Computed values

Crystal  Theory  Remark  Result
GaAs$_{0.625}$Sb$_{0.375}$/AlAs$_{0.6875}$Sb$_{0.3125}$ interface, (110) orientation, at the in-plane lattice constant of GaAs$_{0.625}$Sb$_{0.375}$  HSE06 + SOC  -  conduction-band edge of AlAs$_{0.6875}$Sb$_{0.3125}$ above that of GaAs$_{0.625}$Sb$_{0.375}$ 0.334 eV; valence-band edge of GaAs$_{0.625}$Sb$_{0.375}$ above that of AlAs$_{0.6875}$Sb$_{0.3125}$ 0.512 eV; calculated energy gap of GaAs$_{0.625}$Sb$_{0.375}$ 0.757 eV; calculated energy gap of AlAs$_{0.6875}$Sb$_{0.3125}$ 1.603 eV
cubic ZrO$_{2}$(111) with an orthorhombic Rb$_{2}$PtS$_{2}$(011) overlayer  r2SCAN+rVV10  -  interfacial work of separation 0.54 J/m²; shortest interatomic distance across the interface 2.81 angstrom; interface dipole Δ -1.48 eV
cubic KCl(100) with a cubic GaAs(110) overlayer  r2SCAN+rVV10  -  interfacial work of separation 0.20 J/m²; shortest interatomic distance across the interface 2.43 angstrom; interface dipole Δ 1.09 eV
hexagonal WSe$_{2}$(0001) with a rhombohedral PdCoO$_{2}$(0001) overlayer  r2SCAN+rVV10  this method failed a lab check: work of separation  interfacial work of separation 1.96 J/m²
Ir(111) on top of sinoite-type Si$_{2}$N$_{2}$O(010)  r2SCAN+rVV10 with HSE06 band edges  -  Schottky barrier Φ$_{n}$ 4.53 eV
Ni(111) on MoSi2(001) (molybdenum disilicide structure)  r2SCAN+rVV10  -  interfacial distance 1.76 angstrom
In$_{0.5}$Al$_{0.5}$Sb/In$_{0.1875}$Al$_{0.6875}$Ga$_{0.125}$Sb interface, (001) orientation, at the in-plane lattice constant of In$_{0.5625}$Ga$_{0.4375}$Sb  HSE06 + SOC  -  conduction-band edge of In$_{0.1875}$Al$_{0.6875}$Ga$_{0.125}$Sb above that of In$_{0.5}$Al$_{0.5}$Sb 0.166 eV; valence-band edge of In$_{0.5}$Al$_{0.5}$Sb above that of In$_{0.1875}$Al$_{0.6875}$Ga$_{0.125}$Sb 0.007 eV; calculated energy gap of In$_{0.5}$Al$_{0.5}$Sb 1.002 eV; calculated energy gap of In$_{0.1875}$Al$_{0.6875}$Ga$_{0.125}$Sb 1.174 eV
tetragonal LuVO$_{4}$(100) with a rhombohedral KPrS$_{2}$(0001) overlayer  r2SCAN+rVV10  -  interfacial work of separation 0.30 J/m²; shortest interatomic distance across the interface 2.74 angstrom; interface dipole Δ -2.62 eV
orthorhombic FeP$_{2}$(101) with a tetragonal BaNb$_{4}$O$_{6}$(100) overlayer  r2SCAN+rVV10  -  shortest interatomic distance across the interface 2.44 angstrom; interface dipole Δ -1.73 eV
Pt3Sn(111) on LaOCl(001) (matlockite structure)  r2SCAN+rVV10 with HSE06 band edges  -  Schottky barrier Φ$_{n}$ 2.49 eV
Ni(111) on top of TaN-ended ε-Fe2N-type Ta$_{2}$N($\bar{1}$2$\bar{1}$1)  r2SCAN+rVV10  this method failed its lab check  interfacial work of separation 4.47 J/m²; W$_{ad}$ (capped at 2γ_metal) 4.47 J/m²; wetting angle 36 °
crystalline Nb3HfN4 on amorphous Al2O3 with 7 O/nm² between them  r2SCAN with HSE06 band edges  a learned potential made the glass; doubtful  Schottky barrier Φ$_{p}$ 2.845 eV
trigonal SiO$_{2}$(01$\bar{1}$1) with a γ′-Cu$_{3}$Al(100) overlayer  r2SCAN+rVV10  this method failed a lab check: work of separation  interfacial work of separation 1.00 J/m²
rhombohedral Ga$_{2}$O$_{3}$(01$\bar{1}$2) with an orthorhombic LiC(011) overlayer  r2SCAN+rVV10  -  interfacial work of separation 1.69 J/m²; shortest interatomic distance across the interface 1.83 angstrom; interface dipole Δ -1.71 eV
Fd-3m LiGa(100) on F-43m YPtSb(100)  r2SCAN+rVV10  this method failed a lab check: work of separation  interfacial work of separation 1.62 J/m²
cubic GaN(110) on cubic YN(100)  r2SCAN+rVV10 with HSE06 band edges  -  valence-band edge of GaN above that of YN -1.24 eV; conduction-band edge of GaN above that of YN 0.70 eV
1L MoS$_{2}$ with a perovskite YScO$_{3}$(110) overlayer  r2SCAN+rVV10  this method missed its lab check  out-of-plane static dielectric constant of the film material (bulk value) 24.8; ion-clamped dielectric constant of the film's bulk crystal perpendicular to the film plane 4.36
Fm-3m CdO(100) on P4/nmm BaHI(001)  r2SCAN+rVV10  -  interfacial work of separation 0.34 J/m²; shortest interatomic distance across the interface 3.16 angstrom; interface dipole Δ 0.31 eV
rhombohedral SrCN$_{2}$(01$\bar{1}$2) with an orthorhombic SrRuO$_{3}$(100) overlayer  r2SCAN+rVV10  this method failed a lab check: work of separation  interfacial work of separation 1.48 J/m²
monoclinic Y$_{2}$MoO$_{6}$(110) with a fcc Pd(111) overlayer  r2SCAN+rVV10  this method failed a lab check: work of separation  interfacial work of separation 0.68 J/m²
tetragonal Sr$_{3}$Ti$_{2}$O$_{7}$(001) with an ilmenite-type CaSnO$_{3}$(0001) overlayer  r2SCAN+rVV10  -  interfacial work of separation 0.84 J/m²; shortest interatomic distance across the interface 2.16 angstrom; interface dipole Δ -1.30 eV
1L ZrSe$_{3}$ on a Mg(10$\bar{1}$0) electrode  r2SCAN+rVV10  the sheet didn't stay whole  unrelaxed work of adhesion 1.347 J/m²; interlayer distance 2.236 angstrom; contact work function 3.759 eV; E$_{vac}$(with sheet) − E$_{vac}$(without sheet) 1.234 eV
orthorhombic SrCaSi(100) with an orthorhombic TcP$_{3}$(100) overlayer  r2SCAN+rVV10  -  interfacial work of separation 1.36 J/m²; shortest interatomic distance across the interface 2.29 angstrom; interface dipole Δ 2.78 eV
monoclinic As$_{2}$Te$_{3}$(100) with a rock-salt PaAs(100) overlayer  r2SCAN+rVV10  this method failed a lab check: work of separation  interfacial work of separation 0.58 J/m²